Simulation summary

We ran r2SCAN on InMoO₃ (#7) and found that its formation energy is -1.85 eV per atom.
When Zr9C (P63/mmc) is calculated with r2SCAN, the formation energy is -0.20 eV per atom.
We ran r2SCAN on BaLaSbO5 (P212121) and found that its formation energy is -2.71 eV per atom.
We ran r2SCAN+rVV10 on ScWAs₃ (#36) and found that its formation energy is -0.46 eV per atom.